InGaZnO4 in the amorphous phase, metal with a share of the trapped electrons at an O vacancy (charge 0); r²SCAN (remark: such values missed their lab check, which had only other elements; a learned potential made the glass; some sites may ionize in a larger cell; some sites include a lasting rearrangement of the glass); absolute value of C_Q(¹¹⁵In), averaged over the 8 sites with 5-fold oxygen coordination: 205 MHz
In-Ga-Zn oxide (amorphous, 5:1:6 metal atomic ratio), metal with a share of the trapped electrons at an O vacancy holding one H (charge -1; with two electrons trapped on metals); LAK on r²SCAN geometries (remark: such values missed their lab check, which had only other elements; a learned potential made the glass; most sites may ionize in a larger cell; some sites aren't minima in HSE06; some sites include a lasting rearrangement of the glass; most sites are probably less stable than at charge +1); absolute value of C_Q(¹¹⁵In), averaged over the 5 sites with 4-fold oxygen coordination: 206 MHz
amorphous In2O3, nearest metal to an H on metal at an O vacancy holding two H (charge 0); r²SCAN (remark: such values missed their lab check, which had only other elements; a learned potential made the glass; some sites aren't minima in HSE06; some sites include a lasting rearrangement of the glass); average absolute ¹¹⁵In quadrupole coupling constant C_Q over 8 sites occupied by In: 268 MHz; smallest ¹¹⁵In NMR quadrupolar coupling magnitude C_Q among 8 sites where the atom in question is indium: 141 MHz; maximum magnitude of the ¹¹⁵In quadrupolar coupling constant C_Q over 8 In sites: 465 MHz; spread (1 s.d.) in the absolute value of the nuclear quadrupole coupling constant C_Q of ¹¹⁵In among 8 sites where the atom is indium: 97 MHz